cubic Rb2InBiI6 in #225 / DFT (PBEsol) (remark: doubtful: the gap is so narrow that the bands may be crossed or inverted) / computed Eg 0.03 eV
orthorhombic bismuth vanadium tetraoxide (BiVO4) in #63 / LDA+U / computed Eg 2.27 eV